Σ9(221) GB in copper containing a monovacancy at the small-volume site / LDA (SIESTA, on a learned potential's structure, single-ζ) / specific resistance 0.2419 fΩ m²
Ru (20-23) GB (form 2) + tight-site vacancy (2× cell) / LDA (CP2K, on a learned potential's structure) / specific resistance 0.7118 fΩ m²
Σ5(210) grain boundary in copper with sulfur segregated to interstitial site 1 / r2SCAN (CP2K, on a learned potential's structure) / specific resistance 0.8418 fΩ m²
second configuration of the Cu Σ5(210) GB with interstitial O at site 1 / LDA (CP2K, unrelaxed, minimal basis) / specific resistance 0.6071 fΩ m²
O-doped Ir Σ3(112) grain boundary (interstitial site 1) / LDA (SIESTA, on a learned potential's structure, single-ζ) / specific resistance 0.6109 fΩ m²
Σ19(116) boundary in molybdenum with oxygen occupying interstitial position 2 / LDA (SIESTA, on a learned potential's structure, single-ζ) / specific resistance 0.8763 fΩ m²
(10-12) grain boundary in Ru with C at interstitial site 2, in a 2-fold supercell / r2SCAN (CP2K, on a learned potential's structure, mesh ang: 28, transmission mesh ang: 130) / specific resistance 0.5361 fΩ m²
Cu Σ5(310) GB + C_i (site 2) + Cu vacancy (loose site) / LDA (SIESTA, unrelaxed, basis: double-ζ polarised) / specific resistance 1.019 fΩ m²
Σ13(320) grain boundary in Mo with O in hole 1 and its roomy atom taken out and S for its tight atom / r2SCAN (our DFT code, on a learned potential's structure) / specific resistance 1.148 fΩ m²
a (20-21) grain boundary in Ru with O in hole 1 and O in hole 3 / LDA (SIESTA, unrelaxed, basis: double-ζ polarised, transmission mesh ang: 130) / specific resistance 0.5561 fΩ m²
Σ3(112) GB in Mo with S segregated to the large-volume substitutional site / LDA (SIESTA, on a learned potential's structure, basis: double-ζ polarised, mesh ang: 32, reach ang: 12, transmission mesh ang: 130) / specific resistance 0.9825 fΩ m²
Σ3(112) GB in Ir with P segregated to the large-volume substitutional site / r2SCAN (our DFT code, on a learned potential's structure) / specific resistance 0.8756 fΩ m²
Σ5(310) boundary of molybdenum with its compressed atomic site left vacant in a cell enlarged by a factor of 3 / LDA (SIESTA, unrelaxed, basis: double-ζ polarised, transmission mesh ang: 130) / specific resistance 0.8269 fΩ m²
boron-decorated Σ5(310) grain boundary of tungsten (solute in interstice 1, 4-fold supercell) / LDA (SIESTA, on a learned potential's structure, single-ζ) / specific resistance 1.027 fΩ m²
Σ5(210) boundary in rhodium with S occupying interstice 1 and Si replacing the tightly packed host atom / LDA (CP2K, on a learned potential's structure) / specific resistance 1.245 fΩ m²
Mo Σ11(332) GB + C (interstitial, site 1) / LDA (SIESTA, on a learned potential's structure, single-ζ) / specific resistance 0.8724 fΩ m²